DFT results

Q: What does HSE06 give for a nearest-neighbor Sn_Hf–W_Hf pair in monoclinic HfO2 (charge +1, spin 1/2, about C1 symmetry, nucleus: Sn with 6 O at 2.02 to 2.17 Å, part of the defect, 3.65 Å from the atom with the most spin)?
A: The Voronoi spin population of the atom is 0.002 electrons, the s-orbital spin population in the atom's PAW sphere is 0.002 electrons and the Np↑ − Np↓ in the atom's PAW sphere is 0.001 electrons.